DFT results

monoclinic HfZr<sub>2</sub>N<sub>3</sub> (space group C2/m), C2/m ordering, 44% unlike pairs
functional: PET-OMAD-S (machine-learned potential)
atomic volume: 11.6 Å^3/atom

Li2Mn2Al2O7 (space group P-31c)
functional: PBE+U
formation energy: -2.22 eV/atom

trigonal La<sub>2</sub>YLuO<sub>6</sub> (space group P3m1), -1.5% isotropic strain within the (0001) plane
functional: GGA-PBEsol
atomic volume: 14.2 Å^3/atom

monoclinic ZrTi<sub>5</sub>N<sub>6</sub> (space group C2/m), uniaxial strain ∥ [100]: +2.4%
functional: GGA-PBE
unit cell dimension a: 16.22 angstrom
b-axis length: 3.031 angstrom
unit-cell parameter c: 5.277 angstrom
density ρ: 5.644 g/cm^3
⟨d<sub>NN</sub>⟩: 2.123 angstrom
minimum first-shell coordination distance d<sub>min</sub> of N: 2.094 angstrom

YFe5 (space group P6/mmm)
functional: DFT-LDA
formation energy: -0.07 eV/atom

cubic Li<sub>2</sub>Sn (space group Fm-3m)
functional: LAK
atomic volume: 24.6 Å^3/atom

cubic Cd<sub>2</sub>Ta<sub>2</sub>O<sub>7</sub> (space group Fd-3m)
functional: DFT-LDA
calculated minimum direct band gap: 2.324 eV

zinc blende Si<sub>0.5</sub>Ge<sub>0.5</sub>, -2.25% isotropic strain within the (001) plane
functional: GFN1-xTB (tight binding)
atomic volume: 22.6 Å^3/atom